Calculated properties

AuY₃ (Cmcm) / r²SCAN / absolute local spin moment on Y including SOC 0.17 μB / net spin magnetic moment including spin–orbit interaction 1.46 μB per formula unit
Zn₂AuMn (Fm3̄m) / r²SCAN / absolute local spin moment on Mn including SOC 4.03 μB / net spin magnetic moment including spin–orbit interaction 4.11 μB per formula unit
Ba4Ru3OsO12 (R-3m) / r²SCAN / absolute local spin moment on Os including SOC 0.95 μB
UKCsCl₆ (P3̄1c) / r2SCAN+U / absolute local spin moment on U including SOC 1.77 μB / net spin magnetic moment including spin–orbit interaction 1.90 μB per formula unit
Gd₈Pb₃O₈ (C2/m) / r²SCAN / absolute local spin moment on Gd including SOC 6.81 μB
TcHICl6 (P1) / r2SCAN+rVV10 / absolute local spin moment on Tc including SOC 1.86 μB
V₃Tl₅Cl₁₂ (P6̄2m) / r2SCAN+U+rVV10 / absolute local spin moment on V including SOC 2.28 μB / net spin magnetic moment including spin–orbit interaction 7.99 μB per formula unit
PuLi₃Cl₇ (Cm) / r2SCAN+U / absolute local spin moment on Pu including SOC 3.68 μB / net spin magnetic moment including spin–orbit interaction 3.85 μB per formula unit
AgTeO₄ (P1̄) / r²SCAN / absolute local spin moment on Ag including SOC 0.26 μB
Sn₂ULi₃Se₆ (C2/m) / r²SCAN / absolute local spin moment on U including SOC 1.26 μB
CoFeHf₄P₂ (Pm) / r²SCAN / absolute local spin moment on Fe including SOC 1.86 μB / absolute local spin moment on Co including SOC 0.17 μB
Li3PaU2Se6 (C2/m) / r²SCAN / absolute local spin moment on Pa including SOC 1.11 μB / absolute local spin moment on U including SOC 2.48 μB
CuGd₂TlS₄ (Cmcm) / r²SCAN / absolute local spin moment on Gd including SOC 6.93 μB
SnMnAg₂S₄ (Pmn2₁) / r²SCAN / absolute local spin moment on Mn including SOC 4.18 μB
ReKOBr₄ (C2/m) / r2SCAN+rVV10 / absolute local spin moment on Re including SOC 0.75 μB
MgAuF6 (R-3) / r²SCAN / absolute local spin moment on Au including SOC 0.41 μB / net spin magnetic moment including spin–orbit interaction 0.98 μB per formula unit
PtPd₆Li (Fm3̄m) / r²SCAN / absolute local spin moment on Pd including SOC 0.16 μB / absolute local spin moment on Pt including SOC 0.11 μB / net spin magnetic moment including spin–orbit interaction 1.02 μB per formula unit
PuCuBr₅ (C2/c) / r2SCAN+U+rVV10 / absolute local spin moment on Pu including SOC 3.95 μB / net spin magnetic moment including spin–orbit interaction 3.88 μB per formula unit
PaCaBr₆ (C2/m) / r2SCAN+rVV10 / absolute local spin moment on Pa including SOC 0.89 μB / net spin magnetic moment including spin–orbit interaction 0.93 μB per formula unit
CuCsICl₆ (P1) / r2SCAN+rVV10 / absolute local spin moment on Cu including SOC 0.55 μB / net spin magnetic moment including spin–orbit interaction 1.00 μB per formula unit
Hf3Co2Ga3 (Cmcm) / r²SCAN / absolute local spin moment on Co including SOC 0.78 μB
VCu₂Ra₂F₁₂ (P1̄) / r2SCAN+U / absolute local spin moment on Cu including SOC 0.79 μB / absolute local spin moment on V including SOC 0.77 μB / net spin magnetic moment including spin–orbit interaction 0.99 μB per formula unit
Ga₂Ir₂NiCrTi₂ (P4̄m2) / r²SCAN / absolute local spin moment on Ti including SOC 0.28 μB / absolute local spin moment on Cr including SOC 2.31 μB / absolute local spin moment on Ni including SOC 0.61 μB / net spin magnetic moment including spin–orbit interaction 1.05 μB per formula unit
PuLi₅Se₄ (Immm) / r²SCAN / absolute local spin moment on Pu including SOC 4.61 μB
RbLaPuBr6 (P-31c) / r2SCAN+U / absolute local spin moment on Pu including SOC 5.35 μB / net spin magnetic moment including spin–orbit interaction 5.86 μB per formula unit
CuTiTe2 (P21/m) / r²SCAN / absolute local spin moment on Ti including SOC 0.91 μB / net spin magnetic moment including spin–orbit interaction 1.02 μB per formula unit
Pt₃Ba₂SbO₁₂ (R3̄m) / r²SCAN / absolute local spin moment on Pt including SOC 0.25 μB / net spin magnetic moment including spin–orbit interaction 2.56 μB per formula unit
EuTlBr₃ (Cmcm) / r2SCAN+rVV10 / absolute local spin moment on Eu including SOC 6.85 μB / net spin magnetic moment including spin–orbit interaction 6.98 μB per formula unit
EuRb₃Sb₂O₆ (P3̄m1) / r²SCAN / absolute local spin moment on Eu including SOC 5.96 μB / net spin magnetic moment including spin–orbit interaction 5.98 μB per formula unit
BiCr₃B₄O₁₂ (R32) / r2SCAN+U / absolute local spin moment on Cr including SOC 2.43 μB / net spin magnetic moment including spin–orbit interaction 8.99 μB per formula unit
Np₂TlF₈ (C2/m) / r²SCAN / absolute local spin moment on Np including SOC 2.93 μB / net spin magnetic moment including spin–orbit interaction 6.74 μB per formula unit
NbMnCoIr (Pmmm) / r²SCAN / absolute local spin moment on Mn including SOC 3.77 μB / absolute local spin moment on Co including SOC 1.71 μB / absolute local spin moment on Ir including SOC 0.37 μB / net spin magnetic moment including spin–orbit interaction 5.70 μB per formula unit